Compound, Space group, Functional, Result
CsCuF6Rh, Imma, r2SCAN shifted to the HSE06 gap, refractive index n_a at 589 nm 1.70; refractive index n along [010] at λ = 589 nm 1.69; c-axis refractive index at 589 nm 1.68
BEuNaO3, C2/m, r2SCAN shifted to the HSE06 gap, refractive index n along [010] at λ = 589 nm 1.80; refractive index at 589 nm for light polarized almost perpendicular to the bc plane 1.85; n(589 nm) at 3° from c 1.90
Cs2GdNdS4, P-3m1, r2SCAN+rVV10 shifted to the HSE06 gap, real part of the refractive index at 589 nm with the electric field perpendicular to c 2.33; c-axis refractive index at 589 nm 2.24
KCa2PuBr8, P2/m, r2SCAN+rVV10 shifted to the HSE06 gap, "n(589 nm) at 30° from c 1.71; n (λ = 589 nm, E at 30° to a) 1.73; refractive index n along [010] at λ = 589 nm 1.74"
Li3Fe2RhO6, C2/m, r2SCAN+U shifted to the HSE06 gap, refractive index at 589 nm normal to the ab plane 2.12; refractive index n_a at 589 nm 2.50; refractive index n along [010] at λ = 589 nm 2.50
silver hexafluorogermanate (Ag2GeF6), P2_1/c, r2SCAN shifted to the HSE06 gap, "n(589 nm) at 23° from c 1.58; refractive index n along [010] at λ = 589 nm 1.58; n (λ = 589 nm, E at 55° to a) 1.61"
O6ScSr2W, P-1, r2SCAN+U shifted to the HSE06 gap, "n (λ = 589 nm, E at 39° to a) 2.23; n(589 nm) at 40° from c 2.35; refractive index at 589 nm in a direction 37° from the b axis 2.37"
AcN3Pu, C2/m, r2SCAN shifted to the HSE06 gap, refractive index at 589 nm for light polarized almost perpendicular to the bc plane 3.13; refractive index n along [010] at λ = 589 nm 3.59; n(589 nm) at 4° from c 3.77